| Crystal | Space group | System | Theory | Ionization potential [eV] | expt. |
|---|---|---|---|---|---|
| MgNiO2 | P4/mmm, No. 123 | (110)-oriented surface, MgNiO2 termination above MgNiO2, from the bulk band edges | r2SCAN+U | 5.2 | - |
| beta-ReCl4 | - | (010)-oriented surface, Cl termination above Cl, from the bulk band edges | HSE06 | 7.3 | - |
| Gd3Y13O24 | C2, No. 5 | (21-1)-oriented surface, 3 O termination above 3 O, 3 O, 3 O and Gd2Y4, from the bulk band edges | HSE06 | 6.8 | - |
| Ag2ZnGeTe4 | I-4, No. 82 | (110)-oriented surface, Te termination above AgZn, from the bulk band edges | HSE06 | 6.0 | - |
| MgZn2O3 | Cc, No. 9 | (010)-oriented surface, MgZnO2 termination above MgZnO2, from the bulk band edges | r2SCAN | 5.8 | - |
| BaCrF4 | I4/mcm, No. 140 | (101)-oriented surface, F termination above Ba, from the bulk band edges | r2SCAN+U | 3.6 | - |
| SnO | Pmn21 | (010) surface, ending in Sn over O, from the bulk band edges | HSE06 | 5.3 | SnO (P4/nmm): ionisation energy = 4.65 eV (film, p-type, measured in air, photoelectron spectroscopy in air) |
| BaSn(AsO4)2 | C2/m, No. 12 | (001)-oriented surface, a half layer of Ba termination above O, from the bulk band edges | HSE06 | 5.6 | - |